Simulation summary

Li2TiWO6 (space group R3) (-1.5% uniaxial strain along [0001]) was studied in DFT-PBE, where its average transverse strain equals 0.367 %. Si6GeC5 (space group #157) (uniaxially strained by -3% along [11-20]) was studied in DFT-r2SCAN, where its average transverse strain equals 0.448 %.